Computed values

r²SCAN gives the (001) surface of wolframite indium orthotantalate (space group No. 13) (film thickness 5.2 Å) an ionization energy of 7.2 eV.

r²SCAN predicts that the (11-20) surface of ordered Mg<sub>0.5</sub>Zn<sub>0.5</sub>O (space group No. 187) (film thickness 5.2 Å) has an ionization energy of 5.0 eV.

GGA-PBEsol predicts that the (11-20) surface of wurtzite zinc(II) sulfide (space group No. 186) (film thickness 5.8 Å) has an ionization energy of 6.3 eV. Experimentally, ZnS (phase not stated) has an ionisation energy of 7.6 eV.

GGA-PBE gives the (001) surface of trirutile magnesium ditantalate (film thickness 4.6 Å) an ionization energy of 7.5 eV.